First-principles data

| compound | symmetry | theory | remark | formation energy [eV atom⁻¹] |
|---|---|---|---|---|
| In₆NPSb₄ | Pmm2 | SOGGA | - | 0.06 |
| Ti4AlN2S | P-6m2 | r2SCAN-L | - | -1.45 |
| BrSbSe | P6₃mc | DFT-LDA | - | -0.55 |
| HfZrPtN (hafnium zirconium platinum nitride) | P-6m2 | HSE06 hybrid DFT | doubtful: it includes the strain energy of another functional's geometry | -1.30 |
| Co₂PbGe₂ (cobalt lead germanide) | P-3m1 | HSE06 hybrid DFT | - | 0.40 |
| Cs4Ba3SrBi4 | I-42m | r2SCAN meta-GGA | - | -0.90 |
| Hf₂S₅SeTi | Cm | rVV10 | - | -1.54 |
| Sc-Pt-Pd-Zn compound ScPtPdZn | I-4m2 | HSE06 hybrid DFT | - | -1.06 |
| LaMnSi | P4/nmm | vdW-DF-cx | doubtful: it includes the strain energy of another functional's geometry | -0.47 |
| HfHgSe₂ (hafnium mercury selenide) | P3m1 | DFT-LDA | doubtful: it includes the strain energy of another functional's geometry | -0.88 |
| AsCaN₄P | Cc | DFT (PBEsol) | - | -0.50 |
| Al5P4As | Imm2 | r2SCAN+D3(BJ) | doubtful: it includes the strain energy of another functional's geometry | -0.71 |